DFT results

r²SCAN gives the complex of two ruthenium atoms replacing two aluminum atoms in cubic aluminum (space group Fm-3m, #225) (108-site cell, d_pair = 4.03 Å, site-to-site distance 3.99 Å, 4 host neighbors in common) a change in the relaxation volume on pairing of 1.9 Å³, a largest displacement of a host atom of 0.09 Å, a Bader charge of Ru of -3.38 e, a shortest Ru-Al distance of 2.73 Å and a displacement of Ru off the lattice site of 0.02 Å.

r²SCAN predicts that the substitutional P-S pair (both on Cu sites) in cubic copper (space group Fm-3m, #225) (108-site cell, d_pair = 3.69 Å, site-to-site distance 3.57 Å, 4 host neighbors in common) has a change in the relaxation volume on pairing of 0.0 Å³, a largest displacement of a host atom of 0.05 Å, a Bader charge of P of -0.59 e, a shortest P-Cu distance of 2.52 Å, a displacement of P off the lattice site of 0.02 Å and a Bader charge of S of -0.76 e.

r²SCAN predicts that the H-O interstitial pair in tetragonal copper dialuminide (space group I4/mcm, #140) (structure: θ phase, supercell: 96 sites, pair distance: 1.04 Å, shared host neighbors: 2, Al neighbors: 3 for H, 3 for O) has a change in the relaxation volume on pairing of 5.3 Å³, a largest displacement of a host atom of 0.81 Å, a Bader charge of H of 0.38 e, a shortest H-Al distance of 1.97 Å, a Bader charge of O of -1.64 e and a shortest O-Al distance of 1.91 Å.